First-principles data

Compound	Space group	Functional	Remark	Formation enthalpy [eV per atom]
Pb4AsSbBr2	P2/m	DFT (r2SCAN)	-	-0.5
Ga3AlBP5	R3m	hybrid DFT (HSE06)	doubtful: it includes the strain energy of another functional's geometry	-0.4